amorphous InGaZnO_x (In/Ga/Zn molar ratio 3/2/1), Ga atom (bonded to 4 O at 1.79 to 1.93 Å), non-defective cell, melt-quench realization 6; HSE06 on r²SCAN geometries (remark: such values missed their lab check; a learned potential made the glass); ⁷¹Ga quadrupole coupling constant (C_Q): 21.8 MHz
Al(CH2CHCH2)(CH3)2 adspecies on the Al termination of NiAl(100); detailed balance with unit sticking on r²SCAN+rVV10//rev-vdW-DF2 (remark: the same calculation in rev-vdW-DF2 missed its lab check on binding energies); log10 of the thermal desorption rate constant k_des in s⁻¹ at 200 °C: -10.3; log10 of the thermal desorption rate constant k_des in s⁻¹ at 300 °C: -5.1; log10 of the thermal desorption rate constant k_des in s⁻¹ at 400 °C: -1.5
a free-standing (101) film of 6 cation layers cut from anatase (I41/amd) TiO2, 2×1 cell, bare, doped with 2 Al for Ti and 1 O vacancy per 39 Å² cell, dopants in the outermost cation layer; one-shot HSE06 on r²SCAN+rVV10 orbitals and geometries (remark: the same calculation in r2SCAN+rVV10 missed its lab check); ΔE_seg vs. mid-slab site (< 0 if segregation is favored): -0.046 eV per Al
CaF2 (space group Fm-3m), Y on Ca's site next to interstitial H, in its lowest form at each charge; HSE06 hybrid DFT (remark: not checked against measurements); lowest eigenvalue of the elastic dipole tensor in charge state 0 (positive for lattice expansion): 0.5 eV; second-largest principal component of the elastic dipole tensor for charge state 0 (positive if the defect expands the lattice): 1.8 eV; maximum eigenvalue of the elastic dipole tensor P_ij for q = 0 (positive = expansive): 1.8 eV
aminated monoclinic HfO2(001), with 3.8 bridging NH2 and 3.8 bridging OH per nm², surface Hf atom (bonded to 6 O; 1.7 Å below the adsorbate-free surface's top heavy atom) beside intact adsorbed hexafluoroacetylacetone (enol), coverage 0.95 per nm²; r²SCAN ΔSCF on r²SCAN+rVV10 geometries (remark: its lab check passed, but had no case like this; the surface is metastable, as it has a lower form; its calibration, in a metal, may not carry over; at best metastable, as a reacted form is lower; a bond of the surface opens; less sure for a transition metal in a compound); Hf 4f7/2 binding energy (referenced to the vacuum level of the adsorbate-free surface, calibrated to one measured line): 20.85 eV
Al vacancy in the interfacial region of pseudomorphic Al0.5Ga0.5N on GaN(0001), Al0.5Ga0.5N side of interface 2, which is the N-polar (000-1) face of GaN, 3.5 Å in, 4 N nearest neighbours; HISS (remark: one site in one model; a metastable level in HSE06; a broken-symmetry spin state; the same calculation in HSE06 missed its lab check); +1/0 CTL relative to the GaN VBM: 1.27 eV
gaseous As(NHMe)3, name: tris(methylamino)arsine; binary-encounter-Bethe (BEB) theory on Hartree-Fock orbitals with an ωB97M-V threshold (remark: this method missed its lab check); peak electron-impact total ionization cross section (TICS): 19.0 Å²
near-interface C dangling bond (C_3 back-bonds) at SiO2/diamond(111), 0.7 Å into the diamond from interface 1, total charge 0, reaction: C• + HF → C-F + H; r2SCAN meta-GGA (remark: one path at one site in one model; not checked against measurements); E_a (forward): 3.04 eV; activation energy of the reverse reaction: 0.84 eV; reaction energy: 2.20 eV
Zn diffusion along the Σ13 (320)[001] symmetric tilt grain boundary in fcc Cu; DFT (PBEsol) (remark: the same calculation in r2SCAN missed its lab check); E(substitutional Zn) − E(most stable Zn state there): 0.00 eV; energy difference between the substitutional Zn–vacancy pair on Cu sites and the most stable state of Zn there: 0.22 eV; Zn interstitial(cy) energy relative to the Zn ground-state configuration there: 0.28 eV
O vacancy with added Cl near the amorphous La2O3/amorphous SiO2 interface, z = 0.5 Å into amorphous La2O3, with z = 0 at interface 1; HSE06 hybrid DFT (remark: one site in one model; includes a wider rearrangement of the stack; its depth differs with its charge; this method missed its lab check); thermodynamic transition level ε(+1/-1) relative to the valence band maximum of amorphous La2O3: 3.14 eV
h-BN (space group P63/mmc), B on N's site next to interstitial H, at the measured lattice, charge 0, spin 1/2, about Cs symmetry, nucleus: B with 3 N at 1.44 to 1.45 Å, 3.96 Å from the atom with the most spin, mean of 2 alike; PBEsol on HSE06 geometries; a_iso(¹¹B): 8.05 MHz; dipolar hyperfine coupling T of ¹¹B (A∥ = a_iso + 2T): 1.37 MHz; e²qQ/h for ¹¹B: 3.41 MHz; Voronoi spin population of the atom: 0.008 electrons
As1 Ga1, carbon-vacancy pair (C_As–V_As), total magnetic moment 1 μB for q = -1 and 0 μB for q = -2; r2SCAN meta-GGA (remark: one charge is never the lowest (negative U); the pair isn't bound at some charges; such energies were too low in their lab check); vertical photoionization energy for electron emission from charge state -2: 0.62 eV; E_em^vert (h⁺ capture, initial q = -2): 0.33 eV